Calculated properties

Calculations on PtCo3Si8 (Pm-3m) with HISS (remark: doubtful) yield an E_mix (ref. CoSi2 and PtSi2, both Fm-3m) of -9.190 meV per atom.